First-principles data

With PBEsol, we obtain for the Si_{As} defect in palladium arsenide Pd3As [#1] (on 1 of 8 sublattice sites) an average DOS within approximately ±0.4 eV of the Fermi level of 0.439 states/eV per atom.
Calculations on a neutral In-on-Sb antisite (site 1 of 2) in In4AsSb3 [P-1] (32-atom cell) with PBEsol yield an average DOS within approximately ±0.4 eV of the Fermi level of 0.505 states/eV per atom.